## zinc-blende AlAs in F-43m, interstitial Mg, charge +2, no free-carrier scattering, 1e20 defects/cm³, 300 K, relaxation-time approximation
r2SCAN + T-matrix and Boltzmann transport results
remark: this method missed its lab check on dopants that give free carriers; the defect's scattering is probably a little low
phonon frequency (below which 50% of the heat is carried): 1.8 THz
phonon mean free path (below which 50% of the heat is carried): 450 nm

## 4H-SiC, Nb_C center, polytype 4H, C k-site, charge state +2, 1 unpaired e⁻, Nb relaxed off-site, carrier scattering excluded, N_def = 1E20/cm³, 300 K, single-mode RTA
PBEsol (partly with r2SCAN force constants) + T-matrix and Boltzmann transport results
remark: the same calculation in r2SCAN missed its lab check on dopants that give free carriers; the defect's scattering is probably a little low; leaves out scattering by the defect's spin or reorientation; from a small supercell, whose images affect the defect strongly
phonon frequency (below which 50% of the heat is carried): 2.0 THz
phonon mean free path (below which 50% of the heat is carried): 2100 nm